formula	space group	functional	absorption cross section per unit volume of a small sphere in water from 400 to 700 nm [μm²/μm³]	absorption cross section per unit volume of a small sphere in water from 700 to 1350 nm [μm²/μm³]
YAsS	I4/mmm	r2SCAN meta-GGA	24	3.8
Al3Pd4La2	Cmce	r2SCAN meta-GGA	19	5.5